First-principles data

[vdW-DF2] C₁₀H₆S₂ in No. 2: calculated band gap = 2.38 eV
[r2SCAN] AlLa₂LuO₆ in No. 6: calculated band gap = 3.75 eV